Compound  Symmetry  Case  Functional  Remark  Result
MnFeNi  I4mm, #107  +2.25% uniaxial strain along [001]  DFT-PBE  not the ground state  theoretical band gap 0.00 eV
Rb2NaBiF6  P4/mmm, #123  -  PET-MAD-S 1.6 (machine-learned potential)  -  lowest optical phonon at the zone centre (negative if imaginary) -26.46 cm⁻¹